Calculated properties

We ran PET-MAD-S 1.6+D3(BJ) (machine-learned potential) on Ga4Al3As7 [No. 160] (R3m ordered phase, 43% dissimilar pairs) and found that its total energy with respect to the R3m configuration with 14% unlike-atom pairs is 1.018 meV per atom.